Calculated properties

reaction Ru(EtCp)2* → Ru(cyclo[C(CHCH3)CHCHCHCH])(EtCp)* + H* on Al-terminated RuAl(100) precovered with 1.2 (EtCp) per nm², slab area 1.61 × 10⁻¹⁴ cm² per cell; r2SCAN+rVV10//rev-vdW-DF2 (remark: the same calculation in rev-vdW-DF2 missed its lab check on clean surfaces' barriers; the layer rearranges into a higher form than its reference, and a lower one may exist; the search may have missed a lower arrangement of the layer); activation barrier from the adsorbed reactant 1.74 eV; energy of the transition state relative to the gas-phase reactant 1.01 eV; energy of the transition state less that on the clean surface, both relative to the gas 0.57 eV